First-principles data

Q: What does transition-state theory with Eckart tunneling on PBE0-D3(BJ)//ωB97X-D3(BJ) give for the gas-phase ligand exchange Nb((CH3)3CN)(N(CH3)2)3 + SiH2Cl2 → Nb((CH3)3CN)(N(CH3)2)2Cl + SiH2ClN(CH3)2 (remark: not checked against measurements; overstated, as the saddle lies below the reactants)?
A: The log₁₀[k_∞(100 °C)/(cm³ molec⁻¹ s⁻¹)] is -16.7, the log₁₀[k_∞(200 °C)/(cm³ molec⁻¹ s⁻¹)] is -16.6, the log₁₀[k_∞(300 °C)/(cm³ molec⁻¹ s⁻¹)] is -16.5 and the log₁₀[k_∞(400 °C)/(cm³ molec⁻¹ s⁻¹)] is -16.4.

Task: estimate the HSE06 + one-dimensional multiphonon theory result for an O_i center in β-silicon nitride (P6_3/m) (spin magnetic moments of 1 and 0 μB in charge states +1 and 0, respectively, metastable in charge state 0) (remark: such values missed their lab check badly, and real capture can be far faster).
Answer: σ_p(T = 300 K) for direct multiphonon capture of a hole at a defect of charge 0 9.9e-15 cm², σ_p(T = 150 K) for direct multiphonon capture of a hole at a defect of charge 0 1.5e-14 cm², σ_p(T = 450 K) for direct multiphonon capture of a hole at a defect of charge 0 7.5e-15 cm², nonradiative hole capture coefficient at 300 K, direct multiphonon emission, for a centre initially in charge state 0 1.1e-07 cm³/s and apparent activation energy E_σ for hole capture at charge 0, from the cross-section near 300 K -0.02 eV

Q: What does ωB97X-D3(BJ) give for the transition state of the gas-phase silylation HfCl4 + SiH2Cl2 → Hf(SiHCl2)Cl3 + HCl (singlet path)?
A: The r_H–Cl (forming bond) is 1.40 angstrom and the Mayer bond order of the forming H-Cl bond is 0.64.

Q: What does B2GP-PLYP-D3(BJ)//ωB97X-D3(BJ) give for the electron-impact fragmentation of SnH2(OH)2 gas into the positive ion SnH2(OH)⁺ and the negative ion OH⁻ (remark: not checked against measurements)?
A: The 0 K thermochemical limit for the reaction is 9.64 eV.

Q: What does RPBE on rescaled rev-vdW-DF2 geometries give for oxygen replacing one aluminum atom in the outermost layer of the (110) surface of IrAl terminated by aluminum and iridium (oxygen relaxes away from the ideal site) (remark: the same calculation in rev-vdW-DF2 missed its lab check on pure metals)?
A: The O-for-Al substitutional energy with μ(O) = E(H2O, gas) − E(H2, gas) and μ(Al) = E(solid Al) per atom is 3.56 eV.

Q: What does transition-state theory on r²SCAN+rVV10 (no better than guessing on published processes) give for the initial uptake of B2H6 with no inhibitor on (2×1)-reconstructed Si(100) with each dimer atom capped by a single H compared with amorphous SiO2 bearing 4.1 OH/nm² (gas-phase precursor at a pressure of 10 Pa) (remark: this method missed its lab check on sticking probabilities; first steps on ideal surfaces, not a film's selectivity; one patch of a glass that a learned potential made; the slab has a lower form; this approach missed its lab check on selectivity; uptake on H-terminated Si may be too low)?
A: The log10(uptake rate on H-terminated Si / uptake rate on SiO2) at 400 °C is -3.4, the log10(uptake rate on H-terminated Si / uptake rate on SiO2) at 500 °C is -2.8 and the log10(uptake rate on H-terminated Si / uptake rate on SiO2) at 600 °C is -2.2.

Q: What does r²SCAN+rVV10 give for orthorhombic antipolar HfO2 (space group No. 61, Pbca) containing lanthanum on 6.25% and tungsten on 3.12% of its cation sites (relaxed lattice parameters and positions (zero stress), one Hf29La2WO64 SQS, no configurational averaging)?
A: The effective coordination number (ECN) of La is 6.9, the mean La bond length is 2.375 angstrom, the effective coordination number (ECN) of Hf is 6.8, the mean Hf bond length is 2.136 angstrom, the effective coordination number (ECN) of W is 6.5 and the mean W bond length is 1.979 angstrom.

Task: estimate the r²SCAN result for one added water molecule (whole or as two hydroxyls) in amorphous In-Ga-Zn oxide (In:Ga:Zn = 2:1:3) (charge 0, as two hydroxyls, with O bonded to Zn at 1.92 Å, Zn at 2.01 Å, In at 2.25 Å, and O bonded to Zn at 1.92 Å, Zn at 2.06 Å, Zn at 2.20 Å) (remark: a learned potential made the glass).
Answer: highest harmonic wavenumber of the defect with the host atoms frozen 3738 cm⁻¹ and mean Bader atomic charge Q_B of the specified O atoms -1.27 e

Q: What does HSE give for a Ga dangling bond (two As and one O neighbours) near the interface of Al2O3 on Ga-terminated GaAs(001) (0.5 Å into the GaAs from interface 2, the lower cation-terminated (001) face of GaAs against Al2O3, total charge +1, reaction: Ga-H + H in a bond of the channel → bare Ga + H2) (remark: one path at one site in one model; the bonds that change differ from those named; the reactants have a lower arrangement; not checked against measurements)?
A: The relative IS energy (reference: neutral dangling bond alone + H2 gas + hole at E_v of GaAs) is -0.28 eV.

Task: estimate the LAK on r²SCAN geometries result for an O atom (bonded to 3 Ga; 2.71 Å from the defect) at interstitial H (charge -1; as H on metal; nearest metals Ga at 1.6 Å, Ga at 2.6 Å, Ga at 3.1 Å, Ga at 3.2 Å and Ga at 3.3 Å) in amorphous In-Ga oxide (In:Ga = 1:5) (remark: such values missed their lab check; a learned potential made the glass; usually not the lowest form at this charge).
Answer: ¹⁷O C_Q 3.83 MHz

Task: estimate the ωB97X-D3(BJ) result for gaseous Rh(NH2)(OAc)2⁻ (doublet, rearranged, anion of: bis(acetato)(amido)rhodium).
Answer: q_Hirshfeld(Rh) 0.32 e and Rh Hirshfeld spin population 0.77

Task: estimate the DD-PBE0 on HSE06 geometries result for Si on Hf's site in HfSiO4 (I41/amd) (charge +2, spin 1, about C1 symmetry, nucleus: Si with 4 O at 1.57 to 1.67 Å, 3.29 Å from the atom with the most spin) (remark: a lower, rearranged state exists; the isotropic part lacks core polarization).
Answer: A_iso(²⁹Si) 14.3 MHz and axial spin-dipolar term b of the ²⁹Si A-tensor (A∥ = a_iso + 2b) 0.41 MHz

Q: What does r²SCAN+rVV10 give for wurtzite Al0.67Sc0.33N alloyed with In at 12.5% of the cation sites (fully relaxed, single Al26Sc16In6N48 SQS, single domain) (remark: not checked against measurements)?
A: The piezoelectric constant e33 is 2.35 C m⁻², the piezoelectric constant e31 is -0.71 C m⁻², the piezoelectric constant e15 is -0.27 C m⁻² and the e31,f piezoelectric coefficient of a substrate-clamped film is -2.16 C m⁻².

Q: What does ωB97X-D3(BJ) give for gaseous LaHEt2 (name: diethylhydridolanthanum)?
A: The center–ligand internuclear distance R(La–H) is 2.181 angstrom, the center–ligand internuclear distance R(La–C) is 2.469 angstrom, the carbon–lanthanum–carbon angle is 113 ° and the C–La–H angle is 119 °.

Task: estimate the a collision-limit estimate on ωB97M-V//PBE0-D3(BJ) with Lindemann falloff result for the gas-phase reaction Ru(dmpd)2 → Ru(dmpd) + dmpd (dmpd: 2,4-dimethylpentadienyl) (remark: not checked against measurements; unsure, as CCSD(T) disagrees).
Answer: log k upper limit (base 10, k in s⁻¹) at 300 °C and 100 Pa N2 -19.0

Q: What does r²SCAN+rVV10 give for Sc/h-BN free-standing monolayer with a pentagon-heptagon grain boundary, tilt angle 21.8°, homoelemental B-B bonds (one Sc atom) (where the adatom comes to rest after approaching the upper face)?
A: The net Bader charge of Sc is 0.75 e, the m_Hirshfeld(Sc) is 1.88 μ_B, the total magnetic moment is 3 μ_B, the minimum Sc–N separation is 2.38 angstrom and the minimum Sc–B separation is 2.57 angstrom.

Task: estimate the ωB97M-V/SMD//B3LYP-D4 result for the combined attack of HF and H3O⁺ on a Si(NH2)3-NHBH2 cluster representing SiBN with Si–N bond rupture in aqueous medium (explicit solvation by 3 extra waters, 1 molar etchant in preassociated form, associative channel) (remark: this method missed its lab check).
Answer: Gibbs energy change from the isolated reactants to the fourth transition state (silicon–fluorine bond formation) at 25 °C -80.0 kJ mol⁻¹, relative Gibbs energy of intermediate 4 (adduct, 25 °C, separated reactants taken as zero) -166.0 kJ mol⁻¹, Gibbs energy of the fifth transition state relative to the separated reactants (Si-N breaks and 2 H transfers, 25 °C) -47.7 kJ/mol and free energy of the product complex with respect to the isolated reactants at 25 °C -166.9 kJ mol⁻¹

Task: estimate the harmonic transition-state theory on optB88-vdW//rev-vdW-DF2 result for SiBr2N(CH3)2* → SiBrN(CH3)2* + Br* on the Si-terminated Mo3Si(110) surface (remark: the same calculation in rev-vdW-DF2 missed its lab check on barriers; no saddle was found on the path).
Answer: log10(k_f/s⁻¹) at 200 °C 12.6, log10(k_f/s⁻¹) at 300 °C 13.1, log10(k_f/s⁻¹) at 400 °C 13.1 and log10 of the reverse rate coefficient in s⁻¹ per surface site at 300 °C, for unit coverages of the reacting species 11.7

Q: What does HSE06-D3(BJ)//r²SCAN+rVV10 give for the reaction O-H* + HfCp(NMe2)3 → O-Hf(C5H5)(NMe2)2* + HNMe2 (HfCp(NMe2)3 = (cyclopentadienyl)tris(dimethylamido)hafnium) at a full inhibitor layer of iodoethane (bound by EtI → C2H5* + I*; 1.7 per nm²), less one molecule per cell, on a-HfO2 with an OH site density of 6.7 sites/nm² (1.19 nm² supercell) (remark: not checked against measurements; one patch of a glass that a learned potential made)?
A: The transition-state level, with the zero of energy at the separated reactants is -1.01 eV, the E_TS − E_IS, with the adsorbed state as initial state (IS) is 0.61 eV, the ΔE_TS = E_TS(with inhibitor) − E_TS(without inhibitor), best site on each surface is 0.73 eV, the final-state energy with products adsorbed, relative to reactants at infinite separation is -1.56 eV and the overall reaction energy, separated reactants to separated products is -1.38 eV.

Task: estimate the HSE result for a Mo_Si center in 4H-silicon carbide (lowest formation energy configuration for each q) (remark: its two charges lie on unlike sites or axes; not checked against measurements).
Answer: charge-state transition level (2+/+) referenced to the VBM 0.53 eV, pressure coefficient of ε(+2/+1) − E_V 5 meV/GPa and pressure coefficient of the energy separation from the (+2/+1) level up to the CBM -3 meV/GPa

Q: What does r²SCAN on r²SCAN+rVV10 geometries give for a surface O atom (bonded to Ga and In, and to Al of the adsorbate; 1.2 Å below the adsorbate-free surface's top heavy atom) beside the adsorbed product of the step O-H* + AlMe3 → O-AlMe2* + CH4 on amorphous InGaZnO4 with 6.9 OH per nm² (coverage 0.86 per nm²) (remark: one small patch, and a learned potential made the glass; the surface is metastable, as it has a lower form; the product may have lower forms)?
A: The ground-state Bader charge of O is -1.40 e and the Bader charge on O in the core-hole state, including the charge of the hole is -0.83 e.

Q: What does r²SCAN+rVV10 give for wurtzite GaN alloyed with Y at 8.33% of the cation sites (relaxed lattice parameters and positions (zero stress), one Ga44Y4N48 SQS, no configurational averaging)?
A: The cell volume per cation is 23.56 Å^3, the ratio of lattice constants c/a is 1.612 and the mean u parameter is 0.3794.

Task: estimate the ωB97M-V/SMD//B3LYP-D4 result for Al–O hydrolysis (cluster: Al(OH)2(H2O)-OAl(OH)2(H2O), model for: Al2O3, reagent and solvent: water) (3 extra explicit H2O, pure water, hydrolysis reaction) (remark: this method missed its lab check; the metal has fewer neighbors than in many solids, so may react far more easily than its film; the metal may hold too few waters; ωB97M-V's barriers on metals are below measured ones; forms with a further bridge, which can be much lower, were left out).
Answer: Δ‡G at 25 °C (greatest increase from the reactants or any preceding local minimum) 36.7 kJ mol⁻¹ and log₁₀(k_TST/s⁻¹) per bond (pure H₂O, 25 °C) 6.4

Task: estimate the r²SCAN-D4//ωB97X-D3(BJ) result for gaseous c-C4H7F (name: fluorocyclobutane) (remark: this method's mean absolute error is over its lab check's limit).
Answer: IE_v 10.63 eV

Q: What does r²SCAN+rVV10 give for acetic acid adsorbed on hydroxylated wurtzite ZnO(0001), with 5.6 bridging OH per nm² (non-dissociative adsorption, θ = 0.92 nm⁻²) (remark: the slab has an unscreened polarization field; at best metastable, as a reacted form is lower in r2SCAN+rVV10; a bond of the surface opens)?
A: The surface deformation energy is 1.87 eV, the ΔE_def of the adsorbate is 2.64 eV, the adsorbate-surface interaction energy E_int at the adsorbed geometry is -5.83 eV and the E_c^nl contribution to E_ads is -0.27 eV.

Task: estimate the a collision-limit estimate on r²SCAN-D4//PBE0-D3(BJ) result for the gas-phase reaction InCl2(OMe) → InCl(OMe) + Cl (remark: not checked against measurements).
Answer: log10 of the upper limit to the high-pressure-limit rate constant (s⁻¹) at 200 °C -22.1, log10 of the upper limit to the high-pressure-limit rate constant (s⁻¹) at 300 °C -15.3 and log10 of the upper limit to the high-pressure-limit rate constant (s⁻¹) at 400 °C -10.6

Q: What does r²SCAN on HSE06 geometries give for C on Al's site next to a vacancy of Al in alpha-Al2O3 (R-3c) (charge +2, spin 2, about C1 symmetry, nucleus: O with 4 Al at 1.86 to 2.06 Å, 2.41 Å from the atom with the most spin) (remark: the ground state is unsure; in a test radical the isotropic part was over 25% off the all-electron value)?
A: The isotropic ¹⁷O HFCC is -8.32 MHz and the anisotropic ¹⁷O hyperfine coupling constant b (A∥ = a + 2b) is -7.56 MHz.

Q: What does CCSD(T)//ωB97X-D3(BJ) give for the gas-phase dissociative electron attachment e⁻ + GeH3(SiMe3) → GeH2(SiMe3)⁻ + H (remark: not checked against measurements)?
A: The 0 K thermochemical limit for the reaction is 1.72 eV.

Task: estimate the r²SCAN result for an O atom (bonded to 1 In, 1 Ga and 1 Zn at 1.88 to 2.06 Å) in a-InGaZnO (In:Ga:Zn = 1:1:2) (sample 5, generated by quenching, no defect introduced) (remark: such values missed their lab check; a learned potential made the glass).
Answer: ¹⁷O C_Q 5.41 MHz and asymmetry η_Q of the quadrupole coupling tensor 0.59

Task: estimate the CCSD(T)//ωB97X-D3(BJ) result for the gas-phase DEA reaction ReO3Br + e⁻ → ReO3⁻ + Br (remark: not checked against measurements; some of this molecule's thresholds have a large triples correction).
Answer: 0 K thermochemical limit for the reaction 0.06 eV

Q: What does ωB97X-D3(BJ) give for gaseous AlCl(NH3)⁺ (doublet, cation of: amminechloroaluminium)?
A: The R_Al–Cl is 2.054 angstrom, the R_Al–N is 2.008 angstrom and the Cl–Al–N angle is 105 °.

Q: What does r²SCAN-D4/SMD//B3LYP-D4 give for the aqueous cleavage of the Si-N bond of Si(NH2)2(OH)-NHSiH3 (a cluster model of silicon nitride) by HCl (3 further explicit waters, etchant at 1 mol/L, its parts already together, associative path) (remark: this method missed its lab check; probably overstates the barrier, as another protonated group would leave first; ωB97M-V's Si-N barriers are far below those from measured etch rates)?
A: The Δ‡G at 25 °C (greatest increase from the reactants or any preceding local minimum) is 108.0 kJ mol⁻¹ and the log10(k_Eyring/s⁻¹) per bond at 25 °C with 1 mol/L pre-associated etchant is -6.1.